First-principles data

We ran PET-MAD (a learned potential) on Si hopping along Si⁰-Ge(for Si²⁺)-O at a Si(110)/SiO2 interface, model D (entry 25: Si-Si 2.35 Å, Si-O-Si 134°) and found that its E_f (relative to the atom in c-Si) is 2.52 eV and its ΔE of the hop is -0.0859 eV.
We ran PET-MAD (a learned potential) on one Ge atom moving from O to O past the Sn-substituted Si⁴⁺ site at the interface between (110) silicon and SiO2 (model A, Si-O-Si angles of 125° and 138° around site 1) under a strain of +4.0% and found that its ΔE of the hop is -0.107 eV and its diffusion barrier is 1.12 eV.